Calculated properties

Calculations on Al1 F2 H1 O1 (C2/m) with r2SCAN yield a shear modulus G of 42 GPa and a modulus of elasticity in tension of 103 GPa.